Ca2ThF6 (P63/mmc, no. 194), (21-30) facet / r2SCAN+rVV10 / surface energy 0.67 J/m²